First-principles data

CO2 in Pnma, no. 62, at 4 GPa
functional: rVV10
remark: doubtful: two programs disagree under rVV10
lowest Γ-point phonon frequency excluding acoustic modes (imaginary reported as negative): 63.89 1/cm

C14H9I in Pnma, no. 62, at 6 GPa
functional: HSE06+D3(BJ)
remark: doubtful: the cell isn't fully relaxed
lowest Γ-point phonon frequency excluding acoustic modes (imaginary reported as negative): 22.86 1/cm

Hf2Zr2CN3 in R-3m, no. 166
functional: PET-MAD-S 1.6 (machine-learned potential)
lowest Γ-point phonon frequency excluding acoustic modes (imaginary reported as negative): 91.30 1/cm

NaCd2GaO4 in I-42m, no. 121
functional: MACE-MPA-0 (machine-learned potential)
lowest Γ-point phonon frequency excluding acoustic modes (imaginary reported as negative): 89.87 1/cm

RhAg3Cu4 in I4/mmm, no. 139
functional: DFT (r2SCAN)
lowest Γ-point phonon frequency excluding acoustic modes (imaginary reported as negative): 97.86 1/cm

HfSc2Ga4 in Immm, no. 71
functional: SevenNet-0 (machine-learned potential)
lowest Γ-point phonon frequency excluding acoustic modes (imaginary reported as negative): 47.21 1/cm

Ag2Ga2SeTe3 in Fmm2, no. 42
functional: PET-MAD-S 1.6 (machine-learned potential)
lowest Γ-point phonon frequency excluding acoustic modes (imaginary reported as negative): -55.87 1/cm

BaPbRhGe2 in I4mm
functional: hybrid DFT (HSE06)
lowest Γ-point phonon frequency excluding acoustic modes (imaginary reported as negative): 66.96 1/cm

CrFe2Si3 in Cmmm, no. 65
functional: PET-OMat-S (machine-learned potential)
lowest Γ-point phonon frequency excluding acoustic modes (imaginary reported as negative): 116.6 1/cm

V2MoSn in Ama2, no. 40
functional: SevenNet-0 (machine-learned potential)
lowest Γ-point phonon frequency excluding acoustic modes (imaginary reported as negative): 65.02 1/cm

C9H9ClO3 in P21, no. 4, at 1.5 GPa
functional: r2SCAN+D3(BJ)
lowest Γ-point phonon frequency excluding acoustic modes (imaginary reported as negative): 40.12 1/cm

SrZnC2O6 in R-3, no. 148
functional: DFT (PBEsol)
lowest Γ-point phonon frequency excluding acoustic modes (imaginary reported as negative): 82.17 1/cm
ε∞ (isotropic average): 3.055
long-wavelength index of refraction (isotropic average): 1.748
refractive index difference ne − no: -0.216

TiPdNi2Ge2 in P4mm, no. 99
functional: hybrid DFT (HSE06)
lowest Γ-point phonon frequency excluding acoustic modes (imaginary reported as negative): 76.01 1/cm

CaMnO3 in Cmcm
functional: MACE-MPA-0 (machine-learned potential)
lowest Γ-point phonon frequency excluding acoustic modes (imaginary reported as negative): -69.29 1/cm

Ag2CuSnSe4 in I-4, no. 82
functional: SevenNet-l3i5 (machine-learned potential)
lowest Γ-point phonon frequency excluding acoustic modes (imaginary reported as negative): 31.30 1/cm

La2Pd3CuAl4 in P-4m2, no. 115
functional: PET-OMAD-S (machine-learned potential)
lowest Γ-point phonon frequency excluding acoustic modes (imaginary reported as negative): 45.79 1/cm

TaMnRh2 in P4/mmm, no. 123
functional: DFT (PBEsol)
lowest Γ-point phonon frequency excluding acoustic modes (imaginary reported as negative): 47.89 1/cm

Ni3Sn2Sb in Cmcm, no. 63
functional: PET-OMat-S (machine-learned potential)
lowest Γ-point phonon frequency excluding acoustic modes (imaginary reported as negative): 77.60 1/cm

Sr4HgPb2 in R-3m
functional: SevenNet-l3i5 (machine-learned potential)
lowest Γ-point phonon frequency excluding acoustic modes (imaginary reported as negative): 35.66 1/cm

Cd2GeSiAs4 in P1
functional: PET-OMat-S (machine-learned potential)
lowest Γ-point phonon frequency excluding acoustic modes (imaginary reported as negative): 25.30 1/cm

C10H6N2O4 in P-1, no. 2, at 3 GPa
functional: PET-OMat-S+D3(BJ) (machine-learned potential)
lowest Γ-point phonon frequency excluding acoustic modes (imaginary reported as negative): 86.02 1/cm

TaCo4Au in F-43m, no. 216
functional: DFT (PBEsol)
lowest Γ-point phonon frequency excluding acoustic modes (imaginary reported as negative): 131.0 1/cm

CoPtAl6 in R3m, no. 160
functional: SevenNet-0 (machine-learned potential)
lowest Γ-point phonon frequency excluding acoustic modes (imaginary reported as negative): 41.66 1/cm

Cs2NaVI6 in P-3m1
functional: MACE-MPA-0 (machine-learned potential)
lowest Γ-point phonon frequency excluding acoustic modes (imaginary reported as negative): 22.62 1/cm